* Mo₂IrCo₅ (space group Amm2, #38), applied [010]–[100] shear of +0.75%: PBEsol optical reflectivity at a wavelength of 589 nm 65.92 %, refractive index at 589 nm 4.656, k (589 nm) 4.760, refractive index at 193 nm 1.017, k (193 nm) 2.089
* KMoOsO₆ (space group P312, #149): PBEsol (remark: doubtful) optical reflectivity at a wavelength of 589 nm 10.30 %, refractive index at 589 nm 1.849, k (589 nm) 0.358, refractive index at 193 nm 2.169, k (193 nm) 0.685
* Ti5Si3 (space group P63/mcm): LDA optical reflectivity at a wavelength of 589 nm 55.29 %, refractive index at 589 nm 2.960, k (589 nm) 3.286, refractive index at 193 nm 2.086, k (193 nm) 2.545
* CaCoNiPb₂ (space group P4₂/mmc, #131): r2SCAN optical reflectivity at a wavelength of 589 nm 43.89 %, refractive index at 589 nm 2.954, k (589 nm) 2.329, refractive index at 193 nm 1.129, k (193 nm) 2.177
* Sr₂RuAlO₆ (space group Fm3̄m, #225): PBEsol (remark: not the ground state) optical reflectivity at a wavelength of 589 nm 33.90 %, refractive index at 589 nm 2.917, k (589 nm) 1.520, refractive index at 193 nm 2.313, k (193 nm) 0.642
* AgAlTe₂ (space group Amm2, #38): r2SCAN optical reflectivity at a wavelength of 589 nm 27.97 %, refractive index at 589 nm 3.189, k (589 nm) 0.400, refractive index at 193 nm 1.477, k (193 nm) 2.063
* Au₂Ag₂Ga (space group P4/mbm, #127), -3% strain applied along the [110] axis: PBEsol (remark: doubtful: two programs disagree under PBEsol) optical reflectivity at a wavelength of 589 nm 78.86 %, k (589 nm) 3.901, refractive index at 193 nm 1.211
* Bi2LaAlO6 (space group R3): HSE06+BSE optical reflectivity at a wavelength of 589 nm 19.16 %, refractive index at 589 nm 2.557
* Y₂HfScZn₁₂ (space group P6̄m2, #187): r2SCAN optical reflectivity at a wavelength of 589 nm 62.08 %, refractive index at 589 nm 1.973, k (589 nm) 3.460, refractive index at 193 nm 1.236, k (193 nm) 2.352
* Pb₈S₃O₂SeTe₂ (space group Pmm2, #25): TM optical reflectivity at a wavelength of 589 nm 45.87 %, refractive index at 589 nm 4.450, refractive index at 193 nm 0.983, k (193 nm) 1.887
* BaAgPSe₄ (space group I4̄, #82): r2SCAN (remark: doubtful: it relaxed to a cell whose proportions differ from the given one's by over 8%) optical reflectivity at a wavelength of 589 nm 23.99 %, refractive index at 589 nm 2.894, k (589 nm) 0.257, refractive index at 193 nm 1.862, k (193 nm) 1.206